Calculated properties

Within r2SCAN on HSE06 geometries, N_Si–O_i in c-Si (charge 0, spin 1/2, about C1 symmetry, nucleus: Si with 3 Si at 2.32 to 2.33 Å, with the most spin) (remark: the isotropic part lacks core polarization) is found to have an isotropic ²⁹Si hyperfine coupling a of -275 MHz and an axial ²⁹Si hyperfine coupling b (A∥ = a + 2b) of -61.7 MHz.